Computed values

Crystal, Symmetry, Method, Calculated VBM–CBM gap [eV]
beta-cadmium uranate, -, HSE06, 3.86
sodium dihydrogen phosphide (NaPH2), No. 15, HSE06, 3.09
C15H8O7S, No. 2, HSE06, 2.22
Li2YNpTe4, No. 10, HSE06, 1.26
Li2PaSe3, Immm, HSE06, 1.99
Rb2LiTlBr5, No. 36, r²SCAN+rVV10, 0.08
BaY2Si2S8, No. 9, HSE06, 3.84
Ba3Bi2Se6, No. 12, HSE06, 1.24
KAg2MoBr8, P-1, r²SCAN+U+rVV10, 0.00
PbPdTeO6, P-31c, HSE06, 2.27
Rb3Ge2I7, I4/mmm, r²SCAN+rVV10, 0.88
Cs2LiAsBr6, Fm-3m, r²SCAN+rVV10, 2.56
Zn2SiO5, No. 44, r2SCAN, 2.91
CaIr2O6, No. 62, r2SCAN, 0.00
Na2Ge(OH)6, R-3, r²SCAN+rVV10, 4.98
Hf4ZnAlC2, No. 187, r2SCAN, 0.00